Re2PCl13 (P21/m, #11)
functional: r2SCAN+rVV10
D_calc: 3.49 g/cm³
energy relative to competing phases: -8 meV per atom
cohesive energy of the solid: 3.20 eV/atom

HoCoFeCl7 (C2/m, #12)
functional: r2SCAN+U+rVV10
D_calc: 3.89 g/cm³
energy relative to competing phases: 9 meV per atom